DFT results

| Formula | Case | Functional | Remark | Result |
|---|---|---|---|---|
| gallium vacancy near the heterointerface of pseudomorphic Al0.25Ga0.75N grown on GaN(0001) | 1.0 Å into GaN from interface 1, Ga-polarity (0001) face of GaN touching Al0.25Ga0.75N, 4 bonds to N | HSE06 | one site in one model; a metastable level; the defect moves or rebonds away from this site; a broken-symmetry spin state; this method missed its lab check | transition level above valence band of GaN (+2/+1) 0.87 eV; transition level below conduction band of GaN (+2/+1) 2.34 eV; transition level above valence band of Al0.25Ga0.75N (+2/+1) 1.09 eV; transition level below conduction band of Al0.25Ga0.75N (+2/+1) 2.62 eV |
| the reaction RuOF4* → RuOF3* + F* on Ru(0001) precovered with 9.8 O per nm² | 1.02 nm² cell | harmonic transition-state theory on RPBE//rev-vdW-DF2 | the layer rearranges into a higher form than its reference, and a lower one may exist; the barrier may be too high, as the path starts above the reactants' lowest state; the path may rise further; only an estimate, as no saddle converged; may be too fast, as any rise to the separated fragments isn't counted | log10 of the forward rate constant in s⁻¹ (200 °C) 5.1; log10 of the forward rate constant in s⁻¹ (300 °C) 6.4; log10 of the forward rate constant in s⁻¹ (400 °C) 7.4 |